First-principles data

At the ωB97X-D3(BJ) level, the gas-phase ligand-exchange reaction HfCl4 + SiH(CH3)3 → HfHCl3 + SiCl(CH3)3 shows a r_Hf–H (new bond in product 1) of 1.83 angstrom, a MBO(Hf–H) for the new bond in the first product of 0.98, a Hirshfeld stockholder charge on the first product's hafnium atom of 0.66 e, a d(Si–Cl) of the new bond in the second product of 2.08 angstrom, a Mayer bond index for the Si-Cl bond formed in the second product of 1.09 and a Si Hirshfeld charge (product 2) of 0.39 e.

According to ωB97X-D3(BJ), gaseous HfHCl (name: chlorohydridohafnium) has a Hf–H separation of 1.851 angstrom, a Hf–Cl separation of 2.322 angstrom and a chlorine–hafnium–hydrogen angle of 135 degrees.

According to ωB97X-D3(BJ), the gas-phase ligand exchange HfF4 + SiH2Cl2 → HfHF3 + SiHCl2F has a r_Hf–H (new bond in product 1) of 1.85 angstrom, a MBO(Hf–H) for the new bond in the first product of 0.97, a Hirshfeld stockholder charge on the first product's hafnium atom of 0.96 e, a d(Si–F) of the new bond in the second product of 1.59 angstrom, a Mayer bond index for the Si-F bond formed in the second product of 1.15 and a Si Hirshfeld charge (product 2) of 0.43 e.

According to ωB97X-D3(BJ), the gas-phase reaction HfCpCl3 + SiH(NH2)3 → HfHCpCl2 + SiCl(NH2)3 (second reactant: a molecular model of a hydride on nitride; surface modeled: silicon nitride) has a r_Hf–H (new bond in product 1) of 1.83 angstrom, a MBO(Hf–H) for the new bond in the first product of 0.97, a Hirshfeld stockholder charge on the first product's hafnium atom of 0.54 e, a d(Si–Cl) of the new bond in the second product of 2.07 angstrom, a Mayer bond index for the Si-Cl bond formed in the second product of 1.10 and a Si Hirshfeld charge (product 2) of 0.44 e.

According to ωB97X-D3(BJ), the gas-phase ligand exchange HfCl4 + AlH(CH3)2 → HfHCl3 + Al(CH3)2Cl has a r_Hf–H (new bond in product 1) of 1.83 angstrom, a MBO(Hf–H) for the new bond in the first product of 0.98, a Hirshfeld stockholder charge on the first product's hafnium atom of 0.66 e, a d(Al–Cl) of the new bond in the second product of 2.11 angstrom, a Mayer bond index for the Al-Cl bond formed in the second product of 1.14 and an Al Hirshfeld charge (product 2) of 0.58 e.

At the ωB97X-D3(BJ) level, gaseous HfHCl⁻ (doublet, anion of: chlorohydridohafnium) shows a Hf–H separation of 1.958 angstrom, a Hf–Cl separation of 2.433 angstrom and a chlorine–hafnium–hydrogen angle of 176 degrees.

At the ωB97X-D3(BJ) level, gaseous HfH2Cl2⁻ (doublet, anion of: dichlorodihydridohafnium) shows a center-to-ligand Hf-H separation of 1.899 angstrom, a center-to-ligand Hf-Cl separation of 2.429 angstrom, an angle between two Hf–Cl bonds of 140 degrees, a chlorine–hafnium–hydrogen angle of 99 degrees and an angle between two Hf–H bonds of 126 degrees.